{"compound": "LiIr2Zn", "space_group": "P-3m1, #164", "system": "face: (0 0 1)", "method": "PET-OMat, on slabs that it relaxed and DFT didn't", "area-weighted surface energy ⟨γ⟩ from the Wulff construction (MLIP-relaxed slabs, no DFT relaxation) [J/m^2]": 1.27, "area fraction of the dominant facet family in the Wulff shape (slabs relaxed by MLIP only) [%]": 35, "flatness of the Wulff construction from ML-relaxed slabs without DFT relaxation": 1.06, "elongation of the equilibrium crystal habit, based on surface slabs optimised with a machine-learned potential alone": 1, "Wulff shape sphericity from slabs relaxed only with a machine-learned potential": 0.93, "percentage of {001} faces in the equilibrium morphology by area, from slabs optimized solely with a machine-learning force field [%]": 23}
{"compound": "BaPt3 (10-14) surface", "space_group": "R-3m, #166", "method": "r2SCAN meta-GGA", "electron work function [eV]": 2.96}
{"compound": "CAN-SiGeO4 with 12 bridging CF2 groups", "method": "r2SCAN-D4", "bulk modulus K [GPa]": 40.0, "mass density (ρ) [g/cm³]": 2.64}
{"compound": "SrCdClF3", "space_group": "P4/nmm, #129", "method": "r2SCAN+rVV10", "net spin moment [μB per atom]": 0.00}